CsSb<sub>4</sub>O<sub>6</sub>Br (P6/mmm, no. 191)
functional: r²SCAN+rVV10
formation energy relative to the convex hull: 55 meV/atom
E<sub>coh</sub> per atom: 4.04 eV/atom
density: 4.83 g/cm3
formation energy E<sub>f</sub> calculated with spin–orbit coupling (SOC): -1.485 eV/atom

rubidium indium neptunium sulfide Rb<sub>3</sub>InNp<sub>2</sub>S<sub>6</sub> (C2/m, no. 12)
functional: hybrid DFT (HSE06)
calculated electronic band gap: 1.10 eV